CuGa<sub>5</sub>Se<sub>8</sub> (P-42m), -3.6% uniaxial strain parallel to [110] by DFT-PBEsol → average transverse strain 0.826 %